First-principles data

## interstitial H in loosely packed, low-density amorphous InGaZnO4 (4.75 g/cm³), model 7 (168 atoms/cell), Fermi level at E_C, reservoir ½H2
HISS results
remark: a learned potential made the glass; not checked against measurements; includes a lasting rearrangement of the glass
formation energy at the most stable site (charge -1, as a hydroxyl beside two trapped electrons): -1.19 eV

## H interstitial in amorphous In-Al-Zn-O (In:Al:Zn = 3:1:2), model 5 (154 atoms/cell), Fermi level at E_C, reservoir ½H2
DD-PBE0 results
remark: a learned potential made the glass; not checked against measurements
formation energy at the most stable site (charge +1): -0.61 eV
formation energy at the most stable site (charge -1, counting only the hydride at -1): 0.46 eV
formation energy at the most stable site (charge -1, as a hydroxyl beside two trapped electrons): -0.14 eV

## interstitial hydrogen in amorphous tin zinc oxide (Sn:Zn = 1:1), model 4 (155 atoms/cell), Fermi level at E_C, reservoir ½H2
HISS results
remark: a learned potential made the glass; not checked against measurements
formation energy at the most stable site (charge +1): -1.03 eV
formation energy at the most stable site (charge -1, counting only the hydride at -1): 0.57 eV
formation energy at the most stable site (charge -1, as a hydroxyl beside two trapped electrons): -0.95 eV